[PBEsol] SrCaAu2Ga2 (P-3m1, #164): lowest Γ-point phonon frequency excluding acoustic modes (imaginary reported as negative) = 57.38 cm-1
[r²SCAN] La2Pd3AuP4 (P-4m2, #115), neutral Au on the Pd site (Au(Pd)) (4-fold site), supercell of 40 atoms: average outward movement of the atoms coordinating the defect site = 0.043 Å, maximum atomic displacement in the host lattice = 0.075 Å
[PBEsol+DMFT] MgLaNi2P2 (P-3m1, #164), (11-20) facet, 5.9 Å thin film: maximum dynamically screened moment of a d shell in the paramagnetic state = 0.090 μ_B, largest instantaneous d-shell magnetic moment = 0.972 μ_B, quasiparticle mass enhancement = 1.235
[r2SCAN+rVV10] In8As5Sb3 (Pm, #6): calculated HOMO-LUMO gap = 0.000 eV
[r²SCAN] Ti3Zn2O (P4132), (001) surface, 10.1 Å film: workfunction = 3.72 eV
[SOGGA] Hf2Pt2Se3Te5 (P1, #1), vanadium on the Pt site (site 2 of 2), sublattice concentration 1/4 (remark: doubtful: it includes the strain energy of another functional's geometry): substitution energy E_sub = 0.43 eV
[LDA] YNiGe (Pnma, #62), neutral Ni on the Ge site (Ni(Ge)), supercell of 24 atoms: density of electronic states g(E) within roughly 0.4 eV on either side of the Fermi level = 0.649 states/eV per atom
[PBEsol] Ga3Al2N2As3 (R3m, #160), (11-20) facet, 5.5 Å thin film: valence band maximum below the vacuum level = 5.10 eV
[r²SCAN] Zr4N3 (I4/mmm, #139), (1 0 0) facet, 6.8 Å thin film: average distance from each atom to its closest neighbor = 2.223 Å, distance between the top and bottom atomic planes of the slab = 4.860 Å, smallest interatomic separation = 2.146 Å
[r2SCAN+SOC] Mo4MgAl19 (P1, #1), dopant pair: middle: density of electronic states g(E) within roughly 0.4 eV on either side of the Fermi level = 0.212 states/eV per atom
[r²SCAN] Ti2ZrMoC4 (R3m, #160), (11-20) facet, 4.7 Å thin film: E_surf = 3.39 J/m²
[r²SCAN] LaPdGa2Al4 (P4/mmm, #123), neutral Ga monovacancy (V(Ga)), 32-atom host supercell, chemical potentials taken from the elemental phases (remark: doubtful): E_f = 1.90 eV
[PBEsol] Ag4Sb3AsSe4 (Pm, #6): E_f = -0.04 eV/atom
[WC] LuSi2NbO8 (I-4, #82), neutral Si monovacancy (V(Si)) (site 1 of 2), supercell of 60 atoms (remark: doubtful): calculated largest spacing between adjacent energy levels near the Fermi level = 1.925 eV
[r²SCAN] MgTiO3 (P-1), (100) surface, 10.0 Å film: calculated smallest direct gap = 4.005 eV [expt.: bulk MgTiO3 (geikielite, R-3): band gap = 3.7 eV]
[r²SCAN] AuAg5 (P-62m, #189), Zn on the Ag site (Zn(Ag)) (next to 9 Ag and 3 Au), sublattice concentration 1/30: length of lattice vector a = 5.003 Å, unit-cell edge length c = 4.779 Å, average distance from the impurity site to the 12 nearest atoms = 2.876 Å, change in average atomic volume = -0.392 %
[LDA] MoCo5 (P-62m): density of electronic states g(E) within roughly 0.2 eV on either side of the Fermi level = 1.259 states/eV per atom, near-EF spin polarization = -18.23 %, maximum site-projected spin moment = 0.799 μ_B
[r2SCAN+SOC] NbW2Ge2Si4 (I4mm, #107): density of electronic states g(E) within roughly 0.2 eV on either side of the Fermi level = 0.219 states/eV per atom
[PBEsol] double perovskite Sr2LuNbO6, neutral Sr monovacancy (V(Sr)), supercell of 40 atoms: M_tot per cell = 1.979 μ_B, maximum site-projected spin moment = 0.158 μ_B
[r²SCAN] VRhSb (F-43m, #216), neutral Sb on the Rh site (Sb(Rh)), 24-atom host supercell, chemical potentials taken from the elemental phases: E_f = 4.25 eV
[PBEsol] Sr2SiO4 (Fddd): shear modulus (VRH average) = 30.78 GPa, Young's modulus (Voigt–Reuss–Hill average) = 83.01 GPa, ν (Hill average) = 0.349, longitudinal acoustic velocity (polycrystalline average) = 5.596 km/s, polycrystalline transverse sound velocity = 2.698 km/s, Debye temperature ΘD from the average sound velocity = 366.1 K
[r²SCAN] 3R β-CuCNS (R3m), Te substituting for Cu, 1 in 8 (remark: doubtful: differences from other cells or methods may come from unequal k-meshes, smearings or other settings): maximum site-projected spin moment = 0.226 μ_B
[PBEsol] YAuCuSi2 (I-4m2, #119), (1 0 0) facet, 10.1 Å thin film: E_surf = 1.58 J/m²
[r2SCAN+D3(BJ)] Sr2MgIn2 (P4/mbm), (100) surface, 15.8 Å film: workfunction = 2.58 eV